(101̄0) TaN surface (P6₃/mmc, hexagonal), t_film = 7.6 Å by PBE => surface energy 2.2 J/m²
BaZrO2 (R3m), (11-20) surface, 3.7 Å film by MACE-MPA-0 (machine-learned potential) => surface energy 0.1 J/m²
(010) In₂AlP₃ surface (Cc, monoclinic), t_film = 18.2 Å by PET-OMAD-S (machine-learned potential) => surface energy 0.8 J/m²
B2 MgY (Pm-3m), (110) surface, 13.4 Å film by SevenNet-0 (machine-learned potential) => surface energy 0.6 J/m²
(010) MgZnO₂ surface (Cm, monoclinic), t_film = 4.9 Å by LDA (remark: doubtful: it includes the strain energy of another functional's geometry) => surface energy 1.5 J/m²
(101̄1) TiO₂ surface (P6₂22, hexagonal), t_film = 7.8 Å by Buckingham (force field) => surface energy 0.4 J/m² [expt.: TiO2 (rutile, P42/mnm): mean surface energy 2.2 J/m² (calorimetry)]
(100) NbP surface (I4₁md, tetragonal), t_film = 10.0 Å by PBE (remark: doubtful: it includes the strain energy of another functional's geometry) => surface energy 2.6 J/m²
(112̄0) CdAs₂O₆ surface (P3̄1m, trigonal), t_film = 7.3 Å by PBEsol => surface energy 1.1 J/m²